Calculated properties

When the reaction RuCp2* → Ru(Cp)* + (Cp)* on Ru(10-15) precovered with 1.8 (Cp) per nm² (simulation cell of 1.69 nm² in the surface plane) is calculated with optB88-vdW//rev-vdW-DF2 (remark: the same calculation in rev-vdW-DF2 missed its lab check on clean surfaces' barriers; it binds differently on the clean surface), the coverage-induced shift of the transition-state energy from its clean-surface value, both relative to the gas phase is 0.71 eV.